Mg4In in P21/m, (010) surface | RPBE | ΔE_N (RPBE) -0.49 eV